Computed values

[DD-PBE0 on HSE06 geometries] ZnO (zinc monoxide), Ni at the Zn position, charge 0, spin 1, about Cs symmetry, nucleus: O with 1 Ni at 1.97 Å and 3 Zn at 1.97 to 1.98 Å, 1.97 Å from the atom with the most spin, mean of 2 alike: isotropic ¹⁷O hyperfine constant A_iso = -16.0 MHz, ¹⁷O anisotropic hfi parameter (A∥ − a)/2 = -4.74 MHz, e²qQ/h for ¹⁷O = -0.34 MHz, local spin population from Voronoi analysis = 0.054 electrons
[r2SCAN+rVV10//rev-vdW-DF2] AlCl3 on Cp-covered Al3Sc(111) (mixed Al/Sc termination, initially 3.0 Cp ligands per nm²), slab cell with a surface area of 2.03 nm² (remark: the same calculation in rev-vdW-DF2 missed its lab check on clean surfaces; the surface itself rearranges; may include a further rebuilding of the surface; the clean surface's cell may differ in width): change in adsorbate binding energy from the clean surface (positive = weakened, negative = strengthened) = 0.36 eV
[DFT (r2SCAN)] Ni at the Σ17(410)[001] STGB in fcc Cu, Cu substitutional site, 3.2 Å off the boundary plane, 1 solute/0.79 nm² (remark: this method missed its lab check): E_seg vs. substitutional solute in bulk Cu (E_seg < 0: segregation favored) = 0.00 eV
[DFT (r2SCAN)] amorphous indium gallium zinc oxide with an atomic ratio of In:Ga:Zn = 2:1:1, Ga atom (bonded to 4 O; 2.10 Å from the defect) at an O vacancy (charge +2; the missing O was bonded to 1 In, 2 Ga and 1 Zn; nearest metals Ga at 2.1 Å, Ga at 2.3 Å, In at 2.7 Å, Ga at 3.0 Å and Zn at 3.0 Å) (remark: such values missed their lab check; a learned potential made the glass; includes a lasting rearrangement of the glass): ⁷¹Ga quadrupolar coupling constant C_Q = 16.0 MHz, EFG tensor asymmetry = 0.57
[r2SCAN molecular dynamics] GaN(0001) carrying 3 Cl per 4 outermost Ga, one impact of a neutral 25 eV Ar atom, normal-incidence trajectory, lateral offset 1.42 Å from Cl (1.8 Å above top) and 0.16 Å from Ga (0.1 Å below top), T = 0 K, evaluated when the force on the projectile is greatest (remark: one trajectory, not a mean): force on the incident particle = 16.0 eV/Å, internuclear distance between the projectile and the closest Ga atom = 1.80 Å, depth of the incident particle beneath the highest host atom (negative when above) = -1.19 Å, projectile kinetic energy Ek = 4.78 eV
[transition-state theory on RPBE with PBEsol's prefactor] lone Hf ad-atom on Rh(111) (remark: the same calculation in r2SCAN+rVV10 missed its lab check on barriers): jump rate per path along the easiest diffusion direction at 25 °C = 1.8e+07 s⁻¹, jump rate per path along the easiest diffusion direction at 100 °C = 1.8e+08 s⁻¹, jump rate per path along the easiest diffusion direction at 250 °C = 2.5e+09 s⁻¹, jump rate per path along the easiest diffusion direction at 400 °C = 1.1e+10 s⁻¹
[DFT (r2SCAN)] C-type scandium sesquioxide, N at the O position, net magnetization 2 μB (q = +3), 1 μB (q = +2) (remark: one charge is never the lowest (negative U); this method missed its lab check): (3+/2+) charge transition level above the VBM = 0.44 eV, (3+/2+) charge transition level below the CBM = 4.00 eV
[G0W0@ωB97X-D3(BJ)//ωB97X-D3(BJ)] gaseous V(NMe2)3, name: tris(dimethylamido)vanadium (remark: not checked against measurements): binding energy of the occupied level numbered 7 from the HOMO, degenerate sets counted once = 8.5 eV, binding energy of the occupied level numbered 8 from the HOMO, degenerate sets counted once = 8.5 eV, binding energy of the occupied level numbered 9 from the HOMO, degenerate sets counted once = 10.7 eV, binding energy of the occupied level numbered 10 from the HOMO, degenerate sets counted once = 11.1 eV, binding energy of the occupied level numbered 11 from the HOMO, degenerate sets counted once = 11.2 eV, binding energy of the occupied level numbered 12 from the HOMO, degenerate sets counted once = 12.8 eV